GFN1-xTB (tight binding) predicts that BIn₃N₄ in #215 (at 6 GPa) has a mean atomic volume of 13 Å³ per atom.
MACE-MPA-0 (machine-learned potential) gives MgScTiCSn in Pmmm (+0.75% uniaxial strain along [010]) a strain energy of 0.381 meV atom⁻¹ and an applied uniaxial stress (σ > 0 for tension) of 0.942 GPa.
LDA gives As₄CdWZn₂ in #121 (with the lattice vectors of MgZn₂WAs₄) a calculated bandgap energy of 0.0 eV.
optB86b-vdW+U predicts that CGd₃Sc in #221 has a density of electronic states g(E) within roughly 0.2 eV on either side of the Fermi level of 1.234 states/eV per atom, a spin polarization near the Fermi level of 18.83 % and a max. atomic spin moment ms of 7.031 μ_B.
MS0 gives Ag₄Rh in #87 (+2.4% axial strain in the [001] direction) a mean atomic volume of 16 Å³ per atom.
HSE06 gives CdMg₂O₃ in #164 a calculated bandgap energy of 3.6 eV.
PET-OMAD-S (machine-learned potential) gives CInTiV in #187 a compression modulus of 136 GPa.
r2SCAN gives CrCo3 in Pm-3m a calculated density of 9.315 g/cm³, a nearest-neighbor distance averaged over all atoms of 2.434 Å, a unit-cell parameter a of 3.442 Å and an average Cr-site bond length (12 nearest neighbors) of 2.434 Å.
HSE06 gives CuLuNO in #123 (remark: without LO-TO splitting) a maximum zone-center phonon frequency (no LO-TO splitting) of 584 cm^-1.
PBEsol+D3 gives Hg₄Mg₃S₅Se₂ in #160 a calculated direct gap Eg,dir of 0.457 eV.
rSCAN predicts that AlIrTiZn in #216 (-2% axial strain in the [111] direction) has a calculated bandgap energy of 0.4 eV.
PBEsol predicts that As₂PtSr in #10 has a lowest ω_opt(Γ) (< 0 if imaginary) of 86.45 cm^-1.
r2SCAN+rVV10 predicts that chromic oxide in #167 (remark: not the ground state) has a magnetic moment of 1.2 μB/atom.
r2SCAN+SOC gives AgAuBa₂P₂ in #187 (with the lattice vectors of Ba₂AgAuAs₂) a density of electronic states g(E) within roughly 0.2 eV on either side of the Fermi level of 0.022 states/eV per atom.
LDA gives Cs₂Se₄TaTl in #121 a formation energy from the elements of -0.9 eV/atom.
HSE12s predicts that AlIn₂NSb₂ in #156 (at 6 GPa) has a calculated bandgap energy of 0.0 eV.
r2SCAN predicts that cadmium silicon diphosphide in #122 ([110] axis strained by +3.6%, remaining dimensions unchanged) (remark: without LO-TO splitting) has a maximum zone-center phonon frequency (no LO-TO splitting) of 460 cm^-1.
PBEsol gives Ta₄Ti in #166 ((0001) in-plane biaxial strain of -1.2%) a mean atomic volume of 17 Å³ per atom.
HSE06+D3 gives CaO₈Tc₂ in #164 (remark: doubtful: it relaxed to a cell whose proportions differ from the given one's by over 8%) a lowest ω_opt(Γ) (< 0 if imaginary) of 28.13 cm^-1.
WC predicts that Ti4CN in I-4m2 has a density of electronic states g(E) within roughly 0.2 eV on either side of the Fermi level of 0.537 states/eV per atom.
LDA predicts that Ag₂CdGeS₂Te₂ in #42 (remark: without LO-TO splitting) has a maximum zone-center phonon frequency (no LO-TO splitting) of 315 cm^-1.
SCAN gives AlInPSb in #115 (remark: doubtful: it includes the strain energy of another functional's geometry) a formation energy from the elements of -0.3 eV/atom.
r2SCAN+D3(BJ) predicts that AlMo₃PtTi₃ in #146 has a density of electronic states g(E) within roughly 0.2 eV on either side of the Fermi level of 0.862 states/eV per atom.
HSE06+BSE gives Ti3SnO8 in P-43m a binding energy Eb of the lowest-energy direct exciton of 0.450 eV, a photon energy of the first optically allowed exciton resonance of 3.635 eV and an index of refraction at 589 nm (excitons included) of 2.703.
r2SCAN predicts that In5As4Sb in Imm2 has a lowest ω_opt(Γ) (< 0 if imaginary) of 40.71 cm^-1, a lattice thermal conductivity (κxx + κyy + κzz)/3 at 300 K of 13.39 W/(m K) and a Tr(κL)/3 at 300 K with zero isotopic mass variance of 13.42 W/(m K).
r2SCAN gives N₃Ti₂Zr in #123 a unit-cell parameter a of 3.099 Å, a lattice parameter c of 13.10 Å, a calculated density of 6.042 g/cm³ and a nearest-neighbor distance averaged over all atoms of 2.126 Å.
SCAN+rVV10 predicts that Cl₄MoO₄W in #6 (remark: doubtful) has a directionally averaged hole effective mass (harmonic mean) of 1.796 m_0.
r2SCAN gives Ag₂Nb in #191 (at 12 GPa) (remark: without LO-TO splitting) a maximum zone-center phonon frequency (no LO-TO splitting) of 223 cm^-1.
LDA predicts that CuGe₂PdSr in #119 (at 16 GPa) has a lowest ω_opt(Γ) (< 0 if imaginary) of 68.18 cm^-1.
PBEsol predicts that CaCu₂ScTa in #119 has a G_VRH of 19.47 GPa, a modulus of elasticity (Hill average) of 54.16 GPa, a single-crystal elastic constant C11 of 113.8 GPa, a single-crystal elastic constant C12 of 58.87 GPa, a single-crystal elastic constant C13 of 77.02 GPa and a single-crystal elastic constant C33 of 92.12 GPa.
PET-OMAD-S (machine-learned potential) predicts that HgLi₂Se₄Si in #121 has a compression modulus of 36 GPa.
r2SCAN gives MgYAu4 in F-43m a mean atomic volume of 20 Å³ per atom.